DFT results

Q: What does PBE+U give for MnCo3Ag3O8 in R-3m, no. 166?
A: The a-axis lattice constant is 5.730 Å and the lattice constant c is 17.82 Å.

Q: What does PBE+D3(BJ) give for CuSnO2 in P4mm, no. 99 (at 3 GPa) (remark: doubtful)?
A: The a-axis lattice constant is 3.865 Å and the lattice constant c is 3.698 Å.

Q: What does GGA-PBEsol give for ordered Ta0.25Nb0.75N in P3m1, no. 156?
A: The a-axis lattice constant is 3.146 Å, the lattice constant c is 11.99 Å, the volumetric mass density is 8.335 g/cm³ and the ⟨dNN⟩ is 1.970 Å.

Task: estimate the GGA-PBEsol result for Al6CuRh in P-6m2, no. 187 (at 2.5 GPa).
Answer: a-axis lattice constant 4.274 Å, lattice constant c 7.522 Å, volumetric mass density 4.581 g/cm³, ⟨dNN⟩ 2.461 Å and average distance from the Rh site to its 11 nearest neighbors 2.647 Å

Q: What does GGA-PBE give for w-boron arsenide (ε_biax = +1% in the (0001) plane)?
A: The a-axis lattice constant is 3.423 Å, the lattice constant c is 5.601 Å, the volumetric mass density is 5.009 g/cm³, the ⟨dNN⟩ is 2.096 Å, the shortest center-to-vertex distance in the B coordination polyhedron is 2.096 Å and the maximum first-shell bond length around boron is 2.102 Å.
In experiments on unstrained BAs (F-43m), the density is 5.22 g/cm³.

Q: What does GGA-PBEsol give for Pb2HfSnO6 in I4/m (at 8 GPa)?
A: The a-axis lattice constant is 5.636 Å, the volumetric mass density is 10.34 g/cm³ and the ⟨dNN⟩ is 2.144 Å.

Task: estimate the GGA-PBEsol result for Zn4LaLiGe4 in P4mm, no. 99 ([110] axis strained uniaxially by -1.5%).
Answer: a-axis lattice constant 4.216 Å, lattice constant c 10.53 Å, volumetric mass density 6.195 g/cm³, ⟨dNN⟩ 2.594 Å, shortest center-to-vertex distance in the Ge coordination polyhedron 2.380 Å and maximum first-shell bond length around germanium 2.598 Å

Task: estimate the GGA-PBEsol result for Ag10YK in P6/mmm, no. 191 ([1-100] axis strained uniaxially by -1.6%).
Answer: a-axis lattice constant 5.473 Å, lattice constant c 9.193 Å, volumetric mass density 8.303 g/cm³, ⟨dNN⟩ 2.819 Å, shortest center-to-vertex distance in the K coordination polyhedron 3.146 Å and maximum first-shell bond length around potassium 3.626 Å

Q: What does r2SCAN meta-GGA give for cubic tantalum carbide?
A: The a-axis lattice constant is 4.463 Å, the volumetric mass density is 14.41 g/cm³ and the ⟨dNN⟩ is 2.232 Å.
Experimentally, TaC (Fm-3m) has a = 4.455 Å (B1 (NaCl), MC_x) and a density of 14.5 g/cm³ (NaCl type, X-ray density).

Task: estimate the GGA-PBE result for 4H-silicon carbide in P6_3mc, no. 186.
Answer: a-axis lattice constant 3.094 Å, lattice constant c 10.13 Å, volumetric mass density 3.172 g/cm³, ⟨dNN⟩ 1.894 Å and shortest Si–X distance (X any atom) 1.893 Å
Measurements on it find a = 3.079, c = 10.073 Å (4H) and a density of 3.21 g/cm³ (4-layer polytype, ceramic, sintered, mixed 4H/6H, powder with 0.6 wt% O).

Q: What does r2SCAN meta-GGA give for Pb3S2Se in P-3m1, no. 164?
A: The a-axis lattice constant is 4.272 Å, the lattice constant c is 10.46 Å, the volumetric mass density is 7.678 g/cm³ and the ⟨dNN⟩ is 3.008 Å.

Q: What does PBE+D3(BJ) give for YBiTe3 in R3m (+1.6% biaxial strain in the (0001) plane)?
A: The a-axis lattice constant is 4.392 Å, the lattice constant c is 30.33 Å, the volumetric mass density is 6.692 g/cm³, the ⟨dNN⟩ is 3.049 Å, the shortest center-to-vertex distance in the Te coordination polyhedron is 3.007 Å and the maximum first-shell bond length around tellurium is 3.336 Å.
Experimentally, unstrained YBiTe3 (Bi2Te2S type, R-3m) has a density of 6.7 g/cm³ (X-ray density).

Q: What does GGA-PBE give for scandium aluminate in C2/m, no. 12 ([010] axis strained uniaxially by -2%)?
A: The a-axis lattice constant is 11.09 Å, the cell length b is 2.962 Å, the lattice constant c is 6.641 Å, the volumetric mass density is 3.781 g/cm³, the ⟨dNN⟩ is 1.920 Å and the shortest center-to-vertex distance in the O coordination polyhedron is 1.813 Å.
In the lab, unstrained ScAlO3 (perovskite, Pnma) shows a density of 4.28 g/cm³.

Q: What does rev-vdW-DF2 give for ordered GeS0.125Se0.5Te0.375 in Pm, no. 6 ([010] axis strained uniaxially by +3%)?
A: The a-axis lattice constant is 8.405 Å, the cell length b is 4.149 Å, the lattice constant c is 11.57 Å, the volumetric mass density is 5.399 g/cm³, the ⟨dNN⟩ is 2.612 Å and the shortest center-to-vertex distance in the Ge coordination polyhedron is 2.409 Å.

Task: estimate the rVV10 result for Cu2Bi2PNCl2 in R3m (at 1.5 GPa).
Answer: a-axis lattice constant 3.502 Å, lattice constant c 45.57 Å, volumetric mass density 6.805 g/cm³, ⟨dNN⟩ 2.399 Å and average distance from the Cu site to its 3 nearest neighbors 2.153 Å

Q: What does GGA-PBE give for AgNbZrLi in Pmm2, no. 25 (ε_biax = +2% in the (100) plane)?
A: The a-axis lattice constant is 2.740 Å, the cell length b is 4.540 Å, the lattice constant c is 12.09 Å, the volumetric mass density is 6.600 g/cm³, the ⟨dNN⟩ is 2.701 Å and the shortest center-to-vertex distance in the Li coordination polyhedron is 2.652 Å.

Q: What does GGA-PBE give for BiMn2CuTe4 in Cm, no. 8?
A: The a-axis lattice constant is 15.10 Å, the cell length b is 4.521 Å, the lattice constant c is 7.816 Å, the volumetric mass density is 5.627 g/cm³, the ⟨dNN⟩ is 2.710 Å and the lattice parameter β (conventional cell) is 98.95 °.

Task: estimate the PBE+D3(BJ) result for SnGeF8 in C2/m (+1% uniaxial strain along [010]).
Answer: a-axis lattice constant 9.233 Å, cell length b 4.048 Å, lattice constant c 7.941 Å, volumetric mass density 4.242 g/cm³, ⟨dNN⟩ 1.861 Å and shortest center-to-vertex distance in the Sn coordination polyhedron 1.892 Å

Task: estimate the GGA-PBEsol result for ordered W0.5Mo0.5O3 in P4/mmm, no. 123 (at 10 GPa).
Answer: a-axis lattice constant 3.751 Å, lattice constant c 7.500 Å, volumetric mass density 5.914 g/cm³, ⟨dNN⟩ 1.873 Å, shortest center-to-vertex distance in the O coordination polyhedron 1.869 Å and maximum first-shell bond length around oxygen 1.881 Å

Q: What does GGA-PBE give for Ga3Co12Ta in P4/mmm, no. 123?
A: The a-axis lattice constant is 3.654 Å and the lattice constant c is 14.01 Å.

Task: estimate the GGA-PBEsol result for ordered Mg0.5Zn0.5Te in R3m, no. 160.
Answer: a-axis lattice constant 4.404 Å, lattice constant c 21.82 Å, volumetric mass density 4.689 g/cm³, ⟨dNN⟩ 2.670 Å, shortest center-to-vertex distance in the Mg coordination polyhedron 2.741 Å and maximum first-shell bond length around magnesium 2.790 Å

Q: What does r2SCAN meta-GGA give for Mo3TaN4 in P2/m, no. 10?
A: The a-axis lattice constant is 4.950 Å, the cell length b is 2.885 Å, the lattice constant c is 5.720 Å, the volumetric mass density is 10.67 g/cm³, the ⟨dNN⟩ is 2.184 Å and the lattice parameter β (conventional cell) is 90.19 °.

Task: estimate the GGA-PBE result for ordered InP0.6As0.4 in I-4m2, no. 119.
Answer: a-axis lattice constant 4.281 Å, lattice constant c 30.21 Å, volumetric mass density 4.900 g/cm³, ⟨dNN⟩ 2.608 Å, shortest center-to-vertex distance in the P coordination polyhedron 2.595 Å and maximum first-shell bond length around phosphorus 2.597 Å

Task: estimate the GGA-PBEsol result for ordered HfSn0.5Ge0.5O4 in Cmm2, no. 35.
Answer: a-axis lattice constant 6.648 Å, cell length b 6.661 Å, lattice constant c 6.274 Å, volumetric mass density 8.085 g/cm³ and ⟨dNN⟩ 1.978 Å